Within r2SCAN meta-GGA, Hf<sub>3</sub>Ta<sub>2</sub>Ge<sub>3</sub> [P6<sub>3</sub>/mcm, #193] is found to have a density of 12.86 g/cm^3, an E<sub>hull</sub> (compound itself excluded from the hull) of 15 meV/atom, an E<sub>coh</sub> per atom of 6.49 eV/atom and a density of states at the Fermi level of 0.51 per eV per atom.

Ag2HgGeTe4 [I-42m] was studied in r²SCAN+rVV10, where its density equals 6.56 g/cm^3, its E<sub>hull</sub> (compound itself excluded from the hull) equals 12 meV/atom and its E<sub>coh</sub> per atom equals 2.73 eV/atom.

Within r2SCAN meta-GGA, Rh<sub>2</sub>Cd<sub>2</sub>B [Cmcm, #63] is found to have a density of 10.15 g/cm^3, an E<sub>hull</sub> (compound itself excluded from the hull) of -22 meV/atom, an E<sub>coh</sub> per atom of 4.17 eV/atom and a density of states at the Fermi level of 0.32 per eV per atom.

HoCuW<sub>2</sub>O<sub>8</sub> [P2/c, #13] was studied in r2SCAN meta-GGA, where its density equals 8.29 g/cm^3 and its E<sub>hull</sub> (compound itself excluded from the hull) equals 14 meV/atom.

Within r2SCAN meta-GGA, Heusler Cu<sub>2</sub>HfAl is found to have a density of 9.45 g/cm^3, an E<sub>hull</sub> (compound itself excluded from the hull) of 14 meV/atom, an E<sub>coh</sub> per atom of 4.79 eV/atom and a density of states at the Fermi level of 0.28 per eV per atom.

Within r2SCAN meta-GGA, Zr<sub>16</sub>PtAs<sub>15</sub> [Im-3m, #229] is found to have a density of 7.08 g/cm^3, an E<sub>coh</sub> per atom of 5.63 eV/atom and a density of states at the Fermi level of 0.448 per eV per atom.

SrAg<sub>2</sub>SiSe<sub>4</sub> [I-42m, #121] was studied in r²SCAN+rVV10, where its density equals 5.46 g/cm^3, its E<sub>hull</sub> (compound itself excluded from the hull) equals 6 meV/atom and its E<sub>coh</sub> per atom equals 3.85 eV/atom.

Within r2SCAN meta-GGA, calcium zirconium trioxide [R3c, #161] is found to have a density of 4.49 g/cm^3, an E<sub>hull</sub> (compound itself excluded from the hull) of 12 meV/atom and an E<sub>coh</sub> per atom of 6.84 eV/atom. When CaZrO3 (perovskite type, Pnma) is measured, the density is 4.621 g/cm³ (X-ray cell volume).

Within r2SCAN meta-GGA, Mn5Al [P-3m1] is found to have a density of 5.77 g/cm^3, an E<sub>hull</sub> (compound itself excluded from the hull) of 7 meV/atom, an E<sub>coh</sub> per atom of 3.41 eV/atom and a density of states at the Fermi level of 0.61 per eV per atom.

RuCu<sub>3</sub>Si<sub>8</sub>P<sub>12</sub> [P1, #1] was studied in r2SCAN meta-GGA, where its density equals 3.44 g/cm^3, its E<sub>hull</sub> (compound itself excluded from the hull) equals 95 meV/atom and its E<sub>coh</sub> per atom equals 4.23 eV/atom.

Within r²SCAN+rVV10, CaAuBi [P63mc] is found to have a density of 9.62 g/cm^3, an E<sub>hull</sub> (compound itself excluded from the hull) of 38 meV/atom, an E<sub>coh</sub> per atom of 3.61 eV/atom and a density of states at the Fermi level of 0.05 per eV per atom.

Within r2SCAN meta-GGA, zinc monoxide is found to have a density of 5.72 g/cm^3 and an E<sub>coh</sub> per atom of 3.79 eV/atom. Experiment gives it a density of 5.6 g/cm³ (pigment) and a cohesive energy of 174 kcal/mol (four-coordinate structure).

Within r2SCAN meta-GGA, La<sub>3</sub>RhO<sub>6</sub> [R-3, #148] is found to have a density of 6.60 g/cm^3, an E<sub>hull</sub> (compound itself excluded from the hull) of 61 meV/atom and an E<sub>coh</sub> per atom of 6.39 eV/atom.

Zr<sub>3</sub>O<sub>3</sub>N<sub>2</sub> [Cmcm, #63] was studied in r²SCAN+rVV10, where its density equals 5.09 g/cm^3, its E<sub>hull</sub> (compound itself excluded from the hull) equals 30 meV/atom and its E<sub>coh</sub> per atom equals 7.45 eV/atom.

KLi<sub>2</sub>PSe<sub>4</sub> [I-42m, #121] was studied in r²SCAN+rVV10, where its density equals 3.42 g/cm^3, its E<sub>hull</sub> (compound itself excluded from the hull) equals -14 meV/atom and its E<sub>coh</sub> per atom equals 3.28 eV/atom.

PdGa<sub>8</sub>Ge<sub>3</sub>Br<sub>32</sub> [C2/m, #12] was studied in rev-vdW-DF2, where its density equals 4.02 g/cm^3 and its E<sub>hull</sub> (compound itself excluded from the hull) equals 25 meV/atom.

Within r2SCAN meta-GGA, Mn<sub>6</sub>N<sub>5</sub> [C2/m, #12] is found to have a density of 6.16 g/cm^3, an E<sub>hull</sub> (compound itself excluded from the hull) of 8 meV/atom, an E<sub>coh</sub> per atom of 4.52 eV/atom and a density of states at the Fermi level of 0.23 per eV per atom.

TiGeO<sub>4</sub> [I4<sub>1</sub>md, #109] was studied in r²SCAN+rVV10, where its density equals 5.20 g/cm^3, its E<sub>hull</sub> (compound itself excluded from the hull) equals 48 meV/atom and its E<sub>coh</sub> per atom equals 5.99 eV/atom.

AlSiP3 [Pnma] was studied in r²SCAN+rVV10, where its density equals 2.78 g/cm^3, its E<sub>hull</sub> (compound itself excluded from the hull) equals 6 meV/atom and its E<sub>coh</sub> per atom equals 4.23 eV/atom.

Sr2Pt7ZnP3 [I-4m2] was studied in r2SCAN meta-GGA, where its density equals 12.52 g/cm^3, its E<sub>hull</sub> (compound itself excluded from the hull) equals 8 meV/atom, its E<sub>coh</sub> per atom equals 5.11 eV/atom and its density of states at the Fermi level equals 0.41 per eV per atom.

hexagonal Mg<sub>2</sub>Ni was studied in r2SCAN meta-GGA, where its density equals 3.55 g/cm^3, its E<sub>hull</sub> (compound itself excluded from the hull) equals -31 meV/atom, its E<sub>coh</sub> per atom equals 2.81 eV/atom and its density of states at the Fermi level equals 0.47 per eV per atom. Experiment gives it a density of 3.46 g/cm³ (Mg2Ni type).

Zn<sub>4</sub>O<sub>3</sub>S [I-42m, #121] was studied in r²SCAN+rVV10, where its density equals 5.32 g/cm^3, its E<sub>hull</sub> (compound itself excluded from the hull) equals 65 meV/atom and its E<sub>coh</sub> per atom equals 3.70 eV/atom.

AgMo<sub>6</sub>Se<sub>8</sub> Chevrel phase was studied in r2SCAN meta-GGA, where its density equals 6.93 g/cm^3, its E<sub>hull</sub> (compound itself excluded from the hull) equals 41 meV/atom, its E<sub>coh</sub> per atom equals 4.35 eV/atom and its density of states at the Fermi level equals 0.68 per eV per atom.

ZrCoNi [Imma, #74] was studied in r2SCAN meta-GGA, where its density equals 8.36 g/cm^3, its E<sub>hull</sub> (compound itself excluded from the hull) equals 61 meV/atom, its E<sub>coh</sub> per atom equals 5.31 eV/atom and its density of states at the Fermi level equals 0.85 per eV per atom.